Simulation summary

According to vdW-DF3-opt2, ScPt2Au (#123) has a density of states within about 0.2 eV of the Fermi level of 0.138 states/eV per atom.
At the r2SCAN level, InPbSb (#186) (+3% biaxial strain in (0001), no Poisson relaxation) (remark: doubtful) shows a density of states within about 0.2 eV of the Fermi level of 0.330 states/eV per atom.
According to HSE06, Cu7Cd (#225) (at a pressure of 20 GPa) has a density of states within about 0.2 eV of the Fermi level of 0.213 states/eV per atom.
At the HSE06 level, A15 V3Au (ε_biax = +0.75% in the (111) plane) shows a density of states within about 0.2 eV of the Fermi level of 0.598 states/eV per atom.
At the TASK level, ordered ScTe0.75Se0.25 (#65) (under uniaxial strain of +2.4% in the [100] direction, other dimensions fixed) shows a density of states within about 0.2 eV of the Fermi level of 0.616 states/eV per atom.
According to PBEsol, tungsten digermanide (WGe2) (#139) (ε_biax = -1.2% in the (110) plane) has a density of states within about 0.2 eV of the Fermi level of 0.255 states/eV per atom, a mean Fermi velocity of 4.607 10⁵ m/s, an energy relative to the unstrained cell of 6.743 meV/atom and a mean in-plane stress, positive in tension of -6.199 GPa.
According to LDA, Mg2Sc6O (#225) (ε_biax = -1.2% in the (001) plane) has a density of states within about 0.2 eV of the Fermi level of 1.157 states/eV per atom.
At the PBEsol level, Pd3Ge4 (C2/m) shows a density of states within about 0.2 eV of the Fermi level of 0.331 states/eV per atom.
At the r2SCAN level, rock-salt cerium mononitride (ε_biax = -0.5% in the (111) plane) (remark: doubtful) shows a density of states within about 0.2 eV of the Fermi level of 1.159 states/eV per atom.
At the PBEsol level, Hf5Au (#12) (fixed Nb5Au cell) shows a density of states within about 0.2 eV of the Fermi level of 1.074 states/eV per atom.
At the v2-sregTM level, Mo2IrCo (P4/mmm) shows a density of states within about 0.2 eV of the Fermi level of 0.566 states/eV per atom and a mean Fermi velocity of 5.787 10⁵ m/s.
At the HSE06 level, Sc4CoAu2Ga (R-3m) shows a density of states within about 0.2 eV of the Fermi level of 0.486 states/eV per atom.